Simulation summary

When the band of the antisymmetric C-H stretch of CH3 bonded to N (the lower in wavenumber of 2 such; 5 modes per cell) at the reacting site after the step Hf-O-H* + Zr(NMe2)4 → Hf-O-Zr(NMe2)3* + HNMe2 (earlier: HfCl4 binds at O-H and loses Cl as HCl, then H2O replaces the grafted group's Cl with OH, releasing HCl (three times)) on (101)-oriented alpha-cristobalite SiO2 with 4.9 Q3 Si-OH surface sites per nm² (1.6 nm² per periodic cell) is calculated with r2SCAN+rVV10 (remark: not checked against measurements; the product may have lower forms), the infrared intensity (per cell, field normal to the surface) is 63 km/mol.